Simulation summary

When a sheet of W2N3 [P63/mmc] (3 layers) is calculated with r2SCAN+rVV10, the vacuum work function is 7.23 eV. When a film, in (110) orientation, of CoRh (roughly 9 Å in thickness, corresponding to a {100} face of the cubic parent) is calculated with HSE06 (remark: doubtful), the vacuum work function is 4.54 eV. When monoclinic Ga2ZnSr2(010) [No. 12] (4.7 Å thick film) is calculated with HSE12, the vacuum work function is 2.61 eV. When the (110) surface of ScTiO [P4/nmm] (6.6 Å film) is calculated with HSE06, the vacuum work function is 3.19 eV. We ran PBEsol on tetragonal La5Mg4Ca(110) [No. 123] (8.3 Å thick film) and found that its vacuum work function is 3.19 eV. We ran HSE06 on the (001) surface of In2Te [C2/m] (18.5 Å film) and found that its vacuum work function is 4.24 eV. We ran vdW-DF on hexagonal Ti4C2GeSn(11-20) [No. 187] (7.8 Å thick film) and found that its vacuum work function is 3.32 eV. We ran PBEsol on tetragonal Co4MnGe6(001) [No. 121] (4.3 Å thick film) and found that its vacuum work function is 4.94 eV. We ran r²SCAN on a film, in (101) orientation, of Cu2Pd3V (thickness ≈ 13 Å, indexed as {301} in the underlying tetragonal cell) and found that its vacuum work function is 4.50 eV. We ran TASK on tetragonal Al2NiTa(110) [No. 123] (4.0 Å thick film) (remark: doubtful) and found that its vacuum work function is 4.13 eV. We ran r²SCAN on cubic Ga6FeY2(111) [No. 225] (14.8 Å thick film) and found that its vacuum work function is 4.25 eV. When the (11-20) surface of BaLaPd2Sb2 [P-3m1] (6.8 Å film) is calculated with PBEsol, the vacuum work function is 3.82 eV. We ran optB88-vdW on rhombohedral Al2Co3Mo3(10-10) [No. 155] (4.0 Å thick film) and found that its vacuum work function is 4.18 eV. We ran LDA on the (10-10) surface of Hf3Ir2CuAl3 [P-62m] (6.2 Å film) and found that its vacuum work function is 3.99 eV. We ran SCAN+rVV10 on tetragonal AgAuSc(110) [No. 123] (9.9 Å thick film) and found that its vacuum work function is 4.24 eV. We ran PBEsol on a film, in (100) orientation, of Y2MgS3 (approx. thickness: 8 Å, orientation: {110} (parent cubic basis), substitution: Dy for outermost Y) and found that its vacuum work function is 2.96 eV. We ran r²SCAN on the (10-11) surface of Ti2Cr2C3 [R-3m] (10.1 Å film) (remark: doubtful) and found that its vacuum work function is 4.20 eV. We ran LDA on monoclinic Ti3Zr2Ge4(010) [No. 14] (6.9 Å thick film) and found that its vacuum work function is 3.49 eV. When orthorhombic Sn2ZnAg6(110) [No. 71] (8.5 Å thick film) is calculated with HSE06, the vacuum work function is 4.20 eV. We ran r2SCAN+SOC on the (001) surface of Pt8Ge [I4/mmm] (7.9 Å film) and found that its vacuum work function is 5.49 eV. We ran optB88-vdW on rhombohedral Al2HfSc4(0001) [No. 166] (7.3 Å thick film) and found that its vacuum work function is 2.81 eV. We ran WC on a film, in (010) orientation, of CuPdCa3 (~8 Å thick, indexed on the ordered crystal's axes) and found that its vacuum work function is 2.06 eV. We ran PBEsol on the (110) surface of AuGa [Pnma] (7.8 Å film) and found that its vacuum work function is 4.40 eV. When a (10-10) film of YPt2Ga (about 11 Å thick (on the ordered crystal's own axes), with Au for the outermost Pt) is calculated with v2-sregTM, the vacuum work function is 3.70 eV. We ran HSE06+D3(BJ) on an ultrathin sheet of trigonal Sn2NbS6 [No. 162] (number of layers: 3) (remark: doubtful: the cells may differ in a second way, such as a distortion that only some of them made, so their differences needn't come from the stated change) and found that its vacuum work function is 6.03 eV. We ran r²SCAN on a (11-20) film of Ca2Mg2Cu (about 8 Å thick (on the ordered crystal's own axes), with Ba for the outermost Ca) and found that its vacuum work function is 2.61 eV. We ran mBEEF on tetragonal InPt4(100) [No. 87] (12.5 Å thick film) and found that its vacuum work function is 5.19 eV. We ran mBEEF on orthorhombic CuPtLa2Mg4(010) [No. 38] (6.5 Å thick film) and found that its vacuum work function is 3.24 eV. We ran HSE06 on hexagonal Au3Co2Hf3(10-10) [No. 189] (6.0 Å thick film) and found that its vacuum work function is 3.93 eV. We ran PBEsol on a sheet of ZrVTe4 and found that its vacuum work function is 4.83 eV. We ran SCAN+rVV10 on trigonal Y3PTe2(10-10) [No. 164] (14.3 Å thick film) and found that its vacuum work function is 3.52 eV. We ran LDA on tetragonal Ni6RhW(100) [No. 139] (7.3 Å thick film) (remark: doubtful) and found that its vacuum work function is 4.93 eV.